{"formula": "4H-SiC/SiO₂ heterostructure formed on the polar faces (model no. 2)", "case": "mean line of the regular Si atoms inside the amorphous SiO2 in a stack", "xc": "HSE06 ΔSCF", "remark": "one small model of the interface; the frozen core made Si's shifts 12% too large in test molecules; includes this model's interface dipole", "Si 2p core-level shift with respect to the mean binding energy in the 4H-SiC interior [eV]": 2.64}